Crystal & Space group & System & Theory & Formation energy [eV atom⁻¹] \\
\hline
CaAs & P6$_3$/mmc, hexagonal & no spin & DFT-r2SCAN & -1.28 \\